Calculations on MoPt3 (space group P4/mmm) with HSE06 (remark: doubtful: it includes the strain energy of another functional's geometry) yield a formation energy from the elements of -0.30 eV/atom.

Calculations on Ti3TaAl4 (space group C2/m) with PET-OMAD-S (machine-learned potential) yield a formation energy from the elements of -0.37 eV/atom.

Calculations on Al2CS (space group I-42d) with LDA yield a formation energy from the elements of -0.67 eV/atom.

With HSE06, we obtain for S2Se2SnW (space group R3m) (remark: doubtful: it includes the strain energy of another functional's geometry) a formation energy from the elements of -0.29 eV/atom.

Calculations on As2BeCs4 (space group R-3m) with PBEsol yield a formation energy from the elements of -0.41 eV/atom.

With PET-OMat-S (machine-learned potential), we obtain for CuGa2LiSe4 (space group I-42m) a formation energy from the elements of -0.68 eV/atom.

Calculations on LiCuF2 (space group R-3m) with mBEEF yield a formation energy from the elements of -2.24 eV/atom.

With LDA, we obtain for FeHfNiSi2 (space group I-4m2) (remark: doubtful: it includes the strain energy of another functional's geometry) a formation energy from the elements of -0.77 eV/atom.

Calculations on Mo2W (space group P4/mmm) with HSE06 (remark: doubtful: it includes the strain energy of another functional's geometry) yield a formation energy from the elements of 0.00 eV/atom.

Calculations on L12 Fe3Pt (space group Pm-3m) with HSE06 yield a formation energy from the elements of -0.28 eV/atom.

With HSE06, we obtain for Al3CuNiRu (space group P3m1) (remark: doubtful: it includes the strain energy of another functional's geometry) a formation energy from the elements of -0.60 eV/atom.

Calculations on Te3SeO8 (space group Ama2) with rVV10 yield a formation energy from the elements of -0.99 eV/atom.

With PBEsol, we obtain for BCu2GaSe3Te (space group P1) a formation energy from the elements of -0.20 eV/atom.

Calculations on AsCs3 (space group Fm-3m) with MS0 yield a formation energy from the elements of -0.27 eV/atom.

With HSE06, we obtain for VW2MoSi8 (space group Pmmm) a formation energy from the elements of -0.44 eV/atom.

With SevenNet-l3i5 (machine-learned potential), we obtain for AuF4Mg (space group P2_1/c) a formation energy from the elements of -2.19 eV/atom.